First-principles data

## AlInO₃ [Cmc2₁, #36]
r²SCAN results
remark: doubtful: it includes the strain energy of another functional's geometry
energy of formation: -2.49 eV/atom

## CuPt₆Sc [P4/mmm, #123]
r2SCAN+SOC results
energy of formation: -0.59 eV/atom

## NbCo2Ti [Fm-3m]
SevenNet-0 (machine-learned potential) results
energy of formation: -0.21 eV/atom

## Ba2Pt2SnSbGe4 [Amm2]
WC results
remark: doubtful: it includes the strain energy of another functional's geometry
energy of formation: -0.69 eV/atom

## Co₃IrTa₂ [R3̄m, #166]
r2SCAN+rVV10 results
remark: doubtful: the cells may be in different spin or electronic states, so their differences needn't come from the stated change
energy of formation: -0.27 eV/atom

## Nb₆As₅P [P6̄2m, #189]
MS0 results
energy of formation: -0.77 eV/atom

## InAu₂ [Cmc2₁, #36]
PBEsol results
energy of formation: -0.15 eV/atom

## GaNiPdHf [F4̄3m, #216]
RPA@r2SCAN results
energy of formation: -0.61 eV/atom

## Sb₂AsP₉ [P1, #1]
rev-vdW-DF2 results
energy of formation: 0.09 eV/atom

## ordered Ba₀.₂₅Ca₀.₇₅O [Cmmm, #65]
HSE06 results
energy of formation: -2.83 eV/atom

## InMgSrBa [F4̄3m, #216]
r²SCAN results
energy of formation: -0.31 eV/atom

## Ga₂ZnSTeSe₂ [P1, #1]
MS-B86bl results
energy of formation: -0.54 eV/atom

## Ni₃Fe₂ [I4/mmm, #139]
r²SCAN results
energy of formation: -0.08 eV/atom

## CaNb₂O₆ (calcium metaniobate) [C2/m, #12]
vdW-DF results
energy of formation: -3.12 eV/atom
expt.: CaNb2O6 (Pbcn): formation enthalpy = -2675.2 kJ/mol, or -3.0807 eV/atom (298 K)

## Cu₃KCs₂As₂ [R3̄m, #166]
r²SCAN results
energy of formation: -0.32 eV/atom

## GeSn₂S₂Se₄ [P3m1, #156]
rVV10 results
energy of formation: -0.28 eV/atom

## AlPt₂TiSr [I4̄m2, #119]
rVV10 results
remark: doubtful: it includes the strain energy of another functional's geometry
energy of formation: -0.86 eV/atom

## ZnCd₂CaSe₄ [R3m, #160]
HSE06 results
energy of formation: -1.04 eV/atom

## beta-B2O3 [Cmc21]
LDA results
remark: doubtful: it includes the strain energy of another functional's geometry
energy of formation: -2.79 eV/atom
expt.: B2O3 (amorphous): formation enthalpy = -1254.5 kJ/mol (298 K)

## CoNiGe4 [R-3m]
LDA results
energy of formation: -0.15 eV/atom

## TiSi₃O₈ [P4̄, #81]
PBEsol results
energy of formation: -2.88 eV/atom

## HgPb₂O₂Cl₂ [C2/m, #12]
PBEsol results
energy of formation: -1.03 eV/atom

## Sn₂Te₃ [P3̄m1, #164]
rVV10 results
energy of formation: -0.21 eV/atom

## ScRhZn3Cd [R3m]
HSE06 results
energy of formation: -0.41 eV/atom